First-principles data

a single N2 molecule in an interstitial position in low-density (5.53 g/cm³) amorphous InGaZnO4 (E_F at the CBM, relative to N2 gas) was studied in HSE06 (remark: a learned potential made the glass; not checked against measurements; without dispersion), where its SD of E_f over sites next to voids (q = 0) equals 0.43 eV. a water molecule taken up intact or as two OH groups by an amorphous oxide of indium, gallium and zinc in the atomic ratio 1:3:6 (Fermi level at the conduction band minimum, against water vapour) was studied in HSE06 (relaxed in HSE06) (remark: a learned potential made the glass; not checked against measurements, and a related check on crystals missed; without dispersion), where its standard deviation over sites beside voids of the formation energy (charge 0, as two hydroxyls) equals 0.42 eV and its standard deviation over sites beside voids of the formation energy (charge 0, as a whole molecule) equals 0.24 eV.